Within GGA-PBEsol, tetragonal Co3TaSi5 (space group I-4m2, no. 119) is found to have a compression modulus of 197 GPa. Within MACE-MPA-0 (machine-learned potential), rhombohedral Al2CdSiO6 (space group R3, no. 146) is found to have a compression modulus of 191 GPa. Within MACE-MPA-0 (machine-learned potential), BaPtZn3 (space group Pm-3m) is found to have a compression modulus of 63 GPa. Within PET-MAD-S 1.6 (machine-learned potential), trigonal Al2In (space group P-3m1, no. 164) is found to have a compression modulus of 66 GPa.